compound & symmetry & case & functional & remark & result & experiment \\
\hline
orthorhombic niobium pentoxide & Pbam & - & DFT-PBEsol & - & static relative permittivity 19.1 & Nb2O5 (amorphous): static permittivity 41.4 (ac value) \\
spinel Al$_{2}$HgS$_{4}$ & - & - & PBE0@PBE & - & calculated E$_{gap}$ 2.96 eV & - \\
tetragonal ordered Ge$_{0.1}$Si$_{0.9}$ & I$\bar{4}$m2 & -1.6% uniaxial strain along [100] & DFT-PBEsol & - & strain energy per atom 2.629 meV atom⁻¹; σ$_{uniaxial}$ (tensile > 0) -2.588 GPa & - \\
S$_{4}$SnTa & - & two-dimensional crystal & DFT (LDA) & - & average DOS within approximately ±0.2 eV of the Fermi level 0.412 states/eV per atom & - \\
cubic CuFe$_{3}$Zn$_{4}$ & Im$\bar{3}$m & - & DFT-PBE & not the ground state & mean atomic volume 12.9 Å³/atom & - \\
novgorodovaite (CaCH$_{2}$O$_{3}$Cl) & - & +2% biaxial strain in the (001) plane, other dimensions held & HSE06@PBE & - & calculated E$_{g}$^dir 5.463 eV & - \\
trigonal Al$_{5}$GaN$_{3}$P$_{3}$ & P3m1 & - & MACE-MPA-0 (machine-learned potential) & - & formation energy from the elements -0.76 eV/atom & - \\
orthorhombic GeHfO$_{4}$ & Cmmm & -0.8% uniaxial strain along [001] & DFT-PBE & - & calculated E$_{gap}$ 1.47 eV & - \\
HfTaSSe3 & - & sheet, +0.8% biaxial strain in its plane & DFT-PBEsol & - & average DOS within approximately ±0.2 eV of the Fermi level 0.337 states/eV per atom; strain energy per atom 1.444 meV atom⁻¹; mean in-plane 2D stress (positive = tensile) 0.774 N/m & - \\
rock-salt lanthanum arsenide & Fm$\bar{3}$m & -1% biaxial strain in the (110) plane & DFT-PBE & - & volumetric mass density 6.051 g/cm3; mean distance to the closest neighbouring atom 3.067 Å; minimum first-shell coordination distance d$_{min}$ of La 3.067 Å; longest La bond length in the first coordination shell 3.093 Å; lattice strain Δd/d$_{0}$ of the (110) planes 0.710 % & - \\
orthorhombic InSe$_{5}$Sr$_{2}$Y & Cmc2$_{1}$ & - & HSE06@PBE & - & calculated E$_{gap}$ 2.17 eV & - \\
orthorhombic CdMg$_{2}$O$_{3}$ & Immm & +3% biaxial strain in the (001) plane & DFT-PBE & - & calculated E$_{gap}$ 1.61 eV & - \\